DFT results

Q: What does PET-OMAD-S (machine-learned potential) give for AlAs4In4P (space group Imm2)?
A: The softest optical mode frequency at q = 0 (negative if unstable) is 43.82 cm^-1.

Task: estimate the MACE-MPA-0+D3(BJ) (machine-learned potential) result for S2Sb6Te7 (space group C2/m).
Answer: softest optical mode frequency at q = 0 (negative if unstable) 35.59 cm^-1

Q: What does PET-MAD-S 1.6 (machine-learned potential) give for AuF6Rb (space group R-3m)?
A: The softest optical mode frequency at q = 0 (negative if unstable) is -75.00 cm^-1.

Task: estimate the PET-OMat-S (machine-learned potential) result for MnS6Y2Zr (space group R3).
Answer: softest optical mode frequency at q = 0 (negative if unstable) 84.74 cm^-1

Q: What does PET-OMat-S (machine-learned potential) give for InNiSe8V4 (space group F-43m)?
A: The softest optical mode frequency at q = 0 (negative if unstable) is 82.10 cm^-1.

Q: What does MACE-MPA-0 (machine-learned potential) give for Ta7Ni6 (space group R-3m)?
A: The softest optical mode frequency at q = 0 (negative if unstable) is 56.14 cm^-1.

Q: What does PET-MAD-S 1.6 (machine-learned potential) give for RbCaSbCl6 (space group P312)?
A: The softest optical mode frequency at q = 0 (negative if unstable) is 27.80 cm^-1.

Q: What does rVV10 give for C10H9IN2O (space group P-1)?
A: The softest optical mode frequency at q = 0 (negative if unstable) is 31.24 cm^-1.

Task: estimate the BLYP result for Lu2O (space group P-3m1).
Answer: softest optical mode frequency at q = 0 (negative if unstable) 72.10 cm^-1

Q: What does SevenNet-0 (machine-learned potential) give for Hf3O12RuSr4 (space group P4/mmm)?
A: The softest optical mode frequency at q = 0 (negative if unstable) is 26.45 cm^-1.

Task: estimate the PET-OMat-S (machine-learned potential) result for Hf4N6NbW (space group Amm2).
Answer: softest optical mode frequency at q = 0 (negative if unstable) 120.5 cm^-1

Task: estimate the rVV10 result for Cl5HSi2 (space group P21/c) (pressurized to 0.5 GPa).
Answer: softest optical mode frequency at q = 0 (negative if unstable) 20.73 cm^-1

Q: What does r²SCAN give for CmPt2 (space group Fd-3m)?
A: The softest optical mode frequency at q = 0 (negative if unstable) is 42.06 cm^-1.

Q: What does PET-OMat-S (machine-learned potential) give for AlCd4GaPd2 (space group P-6m2)?
A: The softest optical mode frequency at q = 0 (negative if unstable) is 61.90 cm^-1.

Q: What does PET-OMat-S (machine-learned potential) give for BiLaTe (space group P4/nmm)?
A: The softest optical mode frequency at q = 0 (negative if unstable) is 42.09 cm^-1.

Q: What does PET-OMat-S (machine-learned potential) give for Fe7Sc2 (space group C2/m)?
A: The softest optical mode frequency at q = 0 (negative if unstable) is 120.2 cm^-1.

Q: What does SevenNet-l3i5 (machine-learned potential) give for CrMoN4V2 (space group P-6m2)?
A: The softest optical mode frequency at q = 0 (negative if unstable) is 64.83 cm^-1.

Task: estimate the CHGNet 0.3.0 (machine-learned potential) result for Pb2MnWO6 (space group C2/m).
Answer: softest optical mode frequency at q = 0 (negative if unstable) -98.40 cm^-1

Task: estimate the rev-vdW-DF2 result for In2SeTe (space group P63mc).
Answer: softest optical mode frequency at q = 0 (negative if unstable) 14.98 cm^-1

Task: estimate the HSE06 result for Na2WBr6 (space group Fm-3m).
Answer: softest optical mode frequency at q = 0 (negative if unstable) -234.0 cm^-1

Task: estimate the PET-OMat-S (machine-learned potential) result for C2TaZr2 (space group C2/c).
Answer: softest optical mode frequency at q = 0 (negative if unstable) 124.8 cm^-1

Task: estimate the GGA-PBEsol result for CoGeNiSi3 (space group R3m).
Answer: softest optical mode frequency at q = 0 (negative if unstable) 101.3 cm^-1

Q: What does MACE-MPA-0 (machine-learned potential) give for Au2Gd2In (space group P4/mbm)?
A: The softest optical mode frequency at q = 0 (negative if unstable) is 49.72 cm^-1.

Task: estimate the MACE-MPA-0 (machine-learned potential) result for GaGdRh (space group P-62m).
Answer: softest optical mode frequency at q = 0 (negative if unstable) 75.64 cm^-1

Task: estimate the GGA-PBEsol result for O6RuSr2Zn (space group I4/m).
Answer: softest optical mode frequency at q = 0 (negative if unstable) 36.18 cm^-1

Q: What does MACE-MPA-0 (machine-learned potential) give for Al4CuNiRu2 (space group P4mm)?
A: The softest optical mode frequency at q = 0 (negative if unstable) is 94.24 cm^-1.

Task: estimate the PET-MAD-S 1.6 (machine-learned potential) result for AsSc6Sn2 (space group P-62m).
Answer: softest optical mode frequency at q = 0 (negative if unstable) 86.75 cm^-1

Task: estimate the GGA-PBEsol result for Ag2GaS4Sc (space group I-42m).
Answer: softest optical mode frequency at q = 0 (negative if unstable) 43.16 cm^-1, mean high-frequency relative permittivity 7.088 and directionally averaged long-wavelength refractive index 2.662

Q: What does PET-MAD-S 1.6 (machine-learned potential) give for AuCu2Hg (space group I-4m2)?
A: The softest optical mode frequency at q = 0 (negative if unstable) is 68.33 cm^-1.

Q: What does PET-OMat-S (machine-learned potential) give for half-Heusler CoGeV?
A: The softest optical mode frequency at q = 0 (negative if unstable) is 245.2 cm^-1.

Q: What does GGA-PBEsol give for MgLa2ZrO6 (space group R-3)?
A: The softest optical mode frequency at q = 0 (negative if unstable) is -57.03 cm^-1, the lowest photon energy hν with α ≥ 10 μm⁻¹ is 4.673 eV, the reflectivity at 589 nm is 15.82 %, the real refractive index (589 nm) is 2.321, the k (589 nm) is 0.000 and the real refractive index (193 nm) is 2.484.

Q: What does PET-OMat-S (machine-learned potential) give for Co3Fe2Ge (space group C2/m)?
A: The softest optical mode frequency at q = 0 (negative if unstable) is 111.2 cm^-1.